Simulation summary

When Ca₃Mn₂O₆ in R3̄c is calculated with PBE+U, the magnetic moment per atom is 0.2 μB/atom.

When CoGe in P-3m1 is calculated with PBE, the magnetic moment per atom is 0.7 μB/atom.

We ran PBEsol on MnCoAsBr in P3m1 (at 4 GPa) and found that its magnetic moment per atom is 0.6 μB/atom.

When Cs₄Rb₂Co₂O₅ in C2/m is calculated with r2SCAN, the magnetic moment per atom is 0.0 μB/atom.

We ran PBEsol on VNbO₄ in Cmmm ((001) plane strained biaxially by +3%, remaining dimensions unchanged) and found that its magnetic moment per atom is 0.3 μB/atom.

When ScMn₂O₄ in Imma is calculated with PBE+U, the magnetic moment per atom is 0.0 μB/atom.

When SrMn₃Ir₄O₁₂ in Im3̄ is calculated with PBE+U, the magnetic moment per atom is 0.6 μB/atom.

We ran WC on CoPdGe in P4/nmm and found that its magnetic moment per atom is 0.2 μB/atom.